Calculated properties

- a free-standing (-101) film of 8 cation layers cut from monoclinic (P21/c) Hf0.5Zr0.5O2, Hf and Zr in alternate planes, with 1 HCl taken up on each face per 35 Å² cell: r²SCAN+rVV10 (remark: not checked against measurements; sensitive to the arrangement of H) magnitude of the vacuum-level offset between the two faces 0.00 eV, change in ionization potential relative to the bare film (from the bulk VBM, averaged over both surfaces) 1.41 eV
- M-phase (P21/c) HfO2 (111) film with 8 layers of metal ions and vacuum on both sides, H2O adsorbed on both faces, 4 per 49 Å² on each: PBEsol on r²SCAN+rVV10 geometries (remark: not checked against measurements; sensitive to the arrangement of H) magnitude of the vacuum-level offset between the two faces 0.00 eV
- a free-standing (110) film of 8 cation layers cut from polar orthorhombic (Pca21) ZrO2, polar axis c, with 1 × (O replaced by NH) on each face per 37 Å² cell: HSE06 on r²SCAN+rVV10 geometries (remark: not checked against measurements; sensitive to the arrangement of H) magnitude of the vacuum-level offset between the two faces 0.00 eV, change in ionization potential relative to the bare film (from the bulk VBM, averaged over both surfaces) -0.09 eV
- unsupported monoclinic θ-Al2O3(100) film (C2/m, 6 cation layers), indices based on a 11.8 × 2.9 × 5.6 Å unit cell, 2×1 supercell, coverage of 1 H2O per 33 Å² on each side: r²SCAN+rVV10 (remark: not checked against measurements; sensitive to the arrangement of H) magnitude of the vacuum-level offset between the two faces 0.01 eV, change in ionization potential relative to the bare film (from the bulk VBM, averaged over both surfaces) -1.26 eV